We ran TASK on interstitial O near the a-HfO2/a-InGa3Zn2O8 interface (host a-HfO2, depth from interface 1: 0.7 Å, bonded neighbors: 2 O at q = +2, 2 Hf and 2 Zn at q = -2) (remark: one site in one model; includes a wider rearrangement of the stack; not converged with the cell's size; the same calculation in HSE06 missed its lab check) and found that its defect effective U parameter centered on charge state +1 is 0.45 eV, its defect effective U parameter centered on charge state 0 is 0.66 eV and its defect effective U parameter centered on charge state -1 is -0.56 eV.

When F on O's site next to Zr on Si's site in alpha-quartz SiO2 (P3221) (charge 0, spin 1/2, about C1 symmetry, nucleus: Si with 4 O at 1.61 to 1.62 Å, 4.83 Å from the atom with the most spin) is calculated with PBEsol on HSE06 geometries (remark: this charge is never the stable one; the isotropic part lacks core polarization), the isotropic hyperfine constant a(²⁹Si) is -47.1 MHz and the anisotropic HF interaction constant b for ²⁹Si (defined by A∥ = a + 2b) is -2.00 MHz.

We ran HSE06 on substitutional gold on the boron site in monoclinic Al7BN8 (No. 8) (chemically ordered alloy) and found that its lower end of the stable charge-state range is -2 e.

When a complex of substitutional zinc on the gallium site and substitutional zinc on the gallium site in hexagonal GaN (most stable geometry for each charge state) is calculated with HSE06 (remark: the pair may not be bound; not checked against measurements), the change in charged-state formation energy at E_F = VBM, q = -2, hydrostatic ΔV/V = -1.5% is 87 meV, the change in charged-state formation energy at E_F = VBM, q = -2, hydrostatic ΔV/V = +1.5% is -90 meV, the formation enthalpy change of the defect in charge state -2 with -2% equibiaxial strain in the (001) plane, Fermi energy at the valence-band edge is 36 meV, the formation enthalpy change of the defect in charge state -2 with +2% equibiaxial strain in the (001) plane, Fermi energy at the valence-band edge is -370 meV, the E_form(ε = -1%) − E_form(ε = 0), uniaxial σ ∥ [100], q = -2, E_F = E_V, lowest-energy orientation is -68 meV and the E_form(ε = +1%) − E_form(ε = 0), uniaxial σ ∥ [100], q = -2, E_F = E_V, lowest-energy orientation is -88 meV.

When a Zn atom (bonded to 5 O; 3.59 Å from the defect) at an O vacancy with one H 4.2 Å away (charge -1; as H on metal; the missing O was bonded to 2 In and 2 Zn; the metals nearest to the vacant site are In at 1.6 Å, Zn at 2.0 Å, Zn at 2.5 Å, In at 3.1 Å and Zn at 3.3 Å) in amorphous In-Zn oxide (In:Zn = 1:2) is calculated with r2SCAN (remark: such values missed their lab check; a learned potential made the glass; it may ionize in a larger cell; metals trap two of the electrons, and in HSE06 such forms are almost never as stable as charge +1), the ⁶⁷Zn quadrupolar coupling constant C_Q is -16.7 MHz and the electric-field-gradient (EFG) asymmetry η is 0.66.

When a complex of substitutional lanthanum on the zirconium site and substitutional nitrogen on the oxygen site in baddeleyite (ZrO2) (charge +1, spin 1/2, on the O site with 3 Zr at a mean 2.09 Å, about C1 symmetry, nucleus: O with 3 Zr at 2.08 to 2.12 Å, 2.7 Å from the atom with the most spin) is calculated with DD-PBE0 on HSE06 geometries, the isotropic ¹⁷O hyperfine constant A_iso is -9.98 MHz, the anisotropic part b of the ¹⁷O hyperfine interaction (A∥ = a_iso + 2b) is -4.92 MHz, the eQV_zz/h at the ¹⁷O nucleus is -1.09 MHz and the Voronoi spin population of the atom is 0.028 electrons.

We ran r²SCAN-D4//ωB97X-D3(BJ) on the product adduct Sn(N(CH3)2)3(HCOO)···HN(CH3)2 of the gas-phase protolysis of Sn(N(CH3)2)4 by HCOOH (spin multiplicity 1) (remark: not checked against measurements) and found that its H − H(separated reactants) at 298 K is -122.9 kJ mol⁻¹.

We ran ωB97X-D3(BJ) on the gas-phase protolysis TaH3I2 + H2 → TaH4I + HI and found that its Δ_rS(298 K, 1 bar) is 23.0 J/(mol K) and its ΣZPE(products) − ΣZPE(reactants) is -0.6 kJ mol⁻¹.

When the Ta vacancy diffusing along the (11-22) twin boundary of WC-prototype TaN is calculated with RPBE (remark: not checked against measurements; the defect probably lies lower away from the boundary), the migration barrier along [1-100] is 1.73 eV, the migration barrier along [11-2-3] is 1.57 eV, the migration barrier along the easiest direction, referenced to bulk is -0.14 eV and the migration barrier in the easiest direction minus the bulk's, plus the segregation energy is -1.41 eV.

We ran r²SCAN+rVV10 on the etch step *NH2 + *NH → *N + NH3(g) (NH3 forming from NH2 and a neighbouring NH; once the site has reacted with 3 HBr) on bare β-Si3N4(0001) (1.50 nm² cell) (remark: not checked against measurements; the initial surface may have a lower form; the surface is metastable, as it has a lower form) and found that its reaction energy ΔE with the products at infinite separation is 1.73 eV and its energy change to the adsorbed products prior to desorption is -0.37 eV.

When BaTiO3 (perovskite, 8 f.u. cell, 7 Ca in place of Ba) (1 SQS cell, unstressed, sp. gr. Pm, a_pc ≤ b_pc ≤ c_pc) is calculated with LDA (remark: not checked against measurements; the perovskite cell's tilts and polarity may come from its cation order), the maximum angular distortion of the unit cell from 90° is 0.1 °.

We ran r2SCAN on N replacing O near the interface of an amorphous Al2O3 layer on amorphous InGaZnO4 (6.5 Å into the a-InGaZnO4 from interface 1) (remark: one site in one model; the glass itself may hold the carrier; includes a wider rearrangement of the stack; an unsure charge correction; its depth differs with its charge; the same calculation in HSE06 missed its lab check) and found that its (+5/+3) charge transition level above the VBM of amorphous InGaZnO4 is 1.16 eV and its (+5/+2) charge transition level above the VBM of amorphous InGaZnO4 is 1.18 eV.

We ran BEEF-vdW on rev-vdW-DF2 geometries on an ordered monolayer of the phosphonic acid C6H7O3P (R-PO(OH)2 → RPO3H* + H*, R = phenyl, H* on a surface anion) on bare tetragonal SrTiO3(001), TiO2-ended (areal density 3.3 nm⁻², 1-molecule supercell) (remark: not checked against measurements) and found that its energy change per molecule on reaction of the gas with the uncoated surface (negative if energy is released) is -2.90 eV.

When the recoil ejection of HfBr3 from the surface of a-HfO2, initially bare, after adding HBr at 7.5 nm⁻² (HfBr3 given 3.584 eV along the outward surface normal as one unit, bound by 2 Hf-Br and 1 Hf-O bonds, Hf 1.29 Å beneath the top atom, 1.19 nm² cell, T = 0 K, one MD run, leaving fragment counted as the kicked atoms and any ligands that stayed on them, without those that detached) is calculated with r²SCAN molecular dynamics (remark: may be off, as the trajectory didn't conserve energy well; a learned potential made the glass), the maximum restoring force on the departing fragment is 2.47 eV/Å and the height gained by the departing fragment at the maximum pull-back force is 0.44 angstrom.

We ran RPBE on r²SCAN geometries on vacancy-mediated migration of manganese in hexagonal ZrB2 (No. 191) (Zr sublattice, paired with V_Zr, rich limits at the elemental references or the onset of spontaneous vacancy formation, other compounds not considered) (remark: the same calculation in r2SCAN missed its lab check; may not be converged with the cell's size; diffusion in real samples may be far faster) and found that its Zr-rich activation energy for diffusion via equilibrium vacancies is 9.81 eV and its B-rich activation energy for diffusion via equilibrium vacancies is 6.83 eV.

We ran r²SCAN on HSE06 geometries on a complex of the germanium vacancy and the hydrogen interstitial in α-quartz GeO2 (No. 152) (charge 0, spin 1/2, about C1 symmetry, nucleus: O with 1 Ge at 1.78 Å, with the most spin) (remark: in a test radical the isotropic part was over 25% off the all-electron value) and found that its isotropic ¹⁷O hyperfine constant A_iso is -95.9 MHz and its anisotropic part b of the ¹⁷O hyperfine interaction (A∥ = a_iso + 2b) is -137 MHz.

When rhombohedral Bi (10-11) (No. 166) (A7, slab thickness 18.7 Å, stepped cut with a 9.06 Å × 9.80 Å in-plane cell (62° between edges), on one face of the slab, Bi site 0.53 Å beneath the outermost atom) is calculated with r2SCAN (remark: may depend on the slab's thickness), the Bader effective charge Q is -0.01 e and the d_min(Bi-Bi) is 3.019 angstrom.

We ran DD-r²SCAN on a vacancy of Zr in ZrSiO4 (I41/amd) (net spin 1 μB at charge +1 and 0 μB at charge 0) (remark: such values missed their lab check) and found that its relaxation energy in charge state +1, from the equilibrium geometry of charge state 0 is 1.48 eV, its Huang-Rhys parameter for charge state +1, from the relaxed geometry of charge state 0 is 30, its effective phonon energy at charge +1, +1/0 configuration coordinate is 44 meV, its relaxation energy in charge state 0, from the equilibrium geometry of charge state +1 is 1.63 eV, its Huang-Rhys parameter for charge state 0, from the relaxed geometry of charge state +1 is 28 and its effective phonon energy at charge 0, +1/0 configuration coordinate is 53 meV.

We ran RPBE//rev-vdW-DF2 on the reaction SiHCl3* → SiHCl2* + Cl* on Si-terminated CoSi2(111) precovered with 3.6 CO per nm² (1.12 nm² cell) (remark: the reactant is unbound in this method, so this means little) and found that its activation energy (E_a) relative to the adsorbed reactant state is 1.48 eV.

We ran r²SCAN molecular dynamics on a recoiling B atom in cubic BN (No. 216) (primary knock-on atom with 4 bonds to nitrogen, 0 K simulation cell of 184 atoms, launched roughly 3° off [100] and 53° from head-on toward a bonded neighbor, launch line passing 0.2 Å from the boron atom 3.6 Å ahead) and found that its max. PKA displacement (E_PKA = 11.9 eV) is 1.56 angstrom, its max. PKA displacement (E_PKA = 14.3 eV) is 1.88 angstrom, its max. PKA displacement (E_PKA = 17.2 eV) is 2.10 angstrom, its max. PKA displacement (E_PKA = 20.6 eV) is 2.30 angstrom, its max. PKA displacement (E_PKA = 24.8 eV) is 2.49 angstrom and its max. PKA displacement (E_PKA = 29.7 eV) is 2.66 angstrom.

We ran LAK on r²SCAN geometries on AlP (F-43m) with C on 3.12% of the P sites (7.6×10²⁰ cm⁻³) (periodic array of neutral dopants, at the undoped r2SCAN lattice, no spin-orbit coupling) (remark: not checked against measurements) and found that its zone-folding-corrected Fermi velocity ratio v_F(doped)/v_F(undoped band) is 0.98, its band-unfolding weight on the Fermi surface is 97 %, its C-projected weight of the band at E_F is 2.2 % and its percentage contribution of the replaced atom to the undoped band at the Fermi level is 2.6 %.

We ran r²SCAN+rVV10 on rescaled rev-vdW-DF2 geometries on Mn substituted for one Ti atom 0.2 Å below the TiN(100) surface (remark: the same calculation in rev-vdW-DF2 missed its lab check on pure metals) and found that its substitution energy relative to an isolated Mn atom and bulk Ti is -0.91 eV and its energy change on moving the impurity to this site from an equivalent site 4.2 Å below the surface is -0.38 eV.

When the wet-etch step in which aqueous HF cleaves the Si-H bond on silicon (modeled as the cluster SiH(SiH3)2-H) (explicit solvation by 2 further H2O, 1 mol dm⁻³ etchant, by an associative mechanism) is calculated with PBE0-D3(BJ)/SMD//B3LYP-D4 (remark: this method missed its lab check; in ωB97M-V/SMD it lies below a neighboring minimum, so is no barrier from that side), the ΔG‡ of TS2 (Si–H scission with H transfer, 25 °C) measured from the separated reactants is 109.0 kJ mol⁻¹.

We ran B3LYP-D4/C-PCM with no outer waters on aqueous [Ga(C10H12N2O8)(OH)]²⁻ (distorted octahedral, singlet, ligand bound by 2 amine N and 3 carboxyl O; ligand, in any protonation state: ethylenediaminetetraacetate) and found that its largest harmonic wavenumber is 3822 cm^-1.